Q: What does r2SCAN meta-GGA give for monoclinic Sc3SbS (C2/c)?
A: The nearest neighbours (Sc–S) is 2.51 Å and the nearest neighbours (Sc–Sb) is 2.90 Å.

Task: estimate the r²SCAN+rVV10 result for NiTe (R-3m).
Answer: states at the Fermi level per eV per atom of its element (Ni 3d) 0.69, states at the Fermi level per eV per atom of its element (Te 5s) 0.022 and states at the Fermi level per eV per atom of its element (Te 5p) 0.56

Task: estimate the r2SCAN meta-GGA result for triclinic KHgHF6 (P-1).
Answer: nearest neighbours (H–F) 1.14 Å, nearest neighbours (Hg–F) 1.92 Å and nearest neighbours (K–F) 2.69 Å

Task: estimate the r2SCAN meta-GGA result for monoclinic intermetallic Pd4Pt5Ag2 (C2/m).
Answer: formation energy 0.00 eV/atom

Task: estimate the r²SCAN shifted to the HSE06 gap + SOC result for monoclinic silver bismuth niobium oxide (AgBi5Nb4O18) (Cm).
Answer: refractive index at 589 nm (along b) 2.41, refractive index at 589 nm (nearly perpendicular to the ab plane) 2.43 and refractive index at 589 nm (at 9° from a) 2.46

Task: estimate the r2SCAN meta-GGA result for ZnSc4N3 (P63/mmc).
Answer: states at the Fermi level per eV per atom of its element (Zn 3d) 0.008, states at the Fermi level per eV per atom of its element (Sc 3d) 0.57 and states at the Fermi level per eV per atom of its element (N 2p) 0.031

Q: What does r2SCAN meta-GGA give for NaCdAlF6 (Pnma)?
A: The gap slope with pressure is 62.3 meV/GPa, the calculated gap slope with log volume is -3.85 eV, the calculated least direct gap slope with log volume is -3.56 eV and the hydrostatic bulk modulus is 61.7 GPa.

Task: estimate the r2SCAN meta-GGA result for monoclinic sodium orthoniobate (C2/m).
Answer: mean Bader charge (Na) 0.87 e, mean Bader charge (Nb) 2.78 e and mean Bader charge (O) -1.35 e

Task: estimate the r²SCAN+rVV10 result for triclinic TlH2I4 (P1).
Answer: mean Bader basin volume (Tl) 29.4 Å³, mean Bader basin volume (H) 7.9 Å³ and mean Bader basin volume (I) 50.0 Å³

Task: estimate the r²SCAN+rVV10 result for Ba4InSb4 (P42/nmc).
Answer: nearest neighbours (In–Sb) 2.85 Å and nearest neighbours (Ba–In) 3.45 Å

Task: estimate the r²SCAN+rVV10 result for tetragonal intermetallic CsRbSr2Bi2 (P4mm).
Answer: hole mass (in the ab plane) 1.8 m_e and hole mass (along c) 0.82 m_e

Task: estimate the r2SCAN meta-GGA result for orthorhombic intermetallic Ni5In3Sn2 (Cmcm).
Answer: interband ε2 (3 eV) 13 and interband ε2 (5 eV) 11

Q: What does r2SCAN meta-GGA give for monoclinic Rb3Sn2S2O8Cl3 (C2/m)?
A: The elastic constant (C44) is 9.7 GPa, the elastic constant (C55) is 8.7 GPa, the elastic constant (C66) is 9.3 GPa, the elastic constant (C15) is -1.7 GPa, the elastic constant (C25) is 1.2 GPa and the elastic constant (C35) is -1.6 GPa.

Task: estimate the HSE06 hybrid DFT result for triclinic strontium silver indium fluoride (SrAg2InF8) (P-1).
Answer: calculated least direct gap 0.51 eV

Task: estimate the r2SCAN meta-GGA result for hexagonal lithium cobalt germanide (LiCo6Ge6) (P6/mmm).
Answer: formation energy -0.11 eV/atom

Q: What does r²SCAN+U give for orthorhombic rubidium lithium chromium oxide (Rb2LiCrO4) (Fddd)?
A: The quadrupole coupling size (Li) is 0.064 MHz, the highest NQR line (Li) is 0.032 MHz, the field gradient Vzz (Cr) is 5.79 ×10²¹ V/m², the field gradient's asymmetry (Cr) is 0.67, the quadrupole coupling size (Cr) is 21.0 MHz and the highest NQR line (Cr) is 11.3 MHz.